Simulation summary

Within rev-vdW-DF2//r²SCAN+rVV10, the reaction Al(acnac)2* + F* + Hacnac(g) → Al(acnac)3* + HF(g) (acnac = 4-iminopent-2-en-2-olate) at a top Al atom (originally bonded to 5 F) on α-AlF$_3$(01$\bar{1}$2), five-coordinated site (cell area 1.92 nm²) (remark: not checked against measurements; a state may be metastable) is found to have a reaction energy of ligand uptake of 1.24 eV.

Within RPBE//r²SCAN+rVV10, the reaction Zr(C2H5)* + F* + C2H6(g) → Zr(C2H5)2* + HF(g) at a top Zr atom (originally bonded to 6 F; already out on the surface, 6.4 Å from its lattice site) on fluorinated ($\bar{1}$11) facet of m-ZrO$_2$ carrying 18.0 F per square nanometre (on a reconstructed surface, cell area 1.33 nm²) (remark: not checked against measurements; includes a rearrangement of the surface; the surface has many rebuilt forms, and lower ones may exist; the surface is metastable, as it has a lower form) is found to have a reaction energy of ligand uptake of 1.66 eV.

Within rev-vdW-DF2//r²SCAN+rVV10, the reaction Ga* + F* + C2H6(g) → Ga(C2H5)* + HF(g) at a top Ga atom (originally bonded to 5 F) on non-crystalline GaF$_3$ (cell area 1.39 nm²) (remark: not checked against measurements; one site of one small amorphous model) is found to have a reaction energy of ligand uptake of 0.18 eV.

Within ωB97M-V//r²SCAN+rVV10, the reaction Hf(OCH3)3* + F* + Si(CH3)3(OCH3)(g) → Hf(OCH3)4* + SiF(CH3)3(g) at a top Hf atom (originally bonded to 6 F) on HfF$_4$ ($\bar{1}$11) (cell area 1.78 nm²) (remark: not checked against measurements; a state may be metastable) is found to have a reaction energy of ligand uptake of -0.11 eV.